| formula | space group | case | lab value | method | electron work function [eV] |
|---|---|---|---|---|---|
| orthorhombic AuCuTe(010) surface | #63 | 4.4 Å film | - | DFT-PBEsol | 4.01 |
| hcp copper(0001) surface | #194 | 8.2 Å film | Cu (Fm-3m): work function 4.48 eV | DFT-r2SCAN | 4.83 |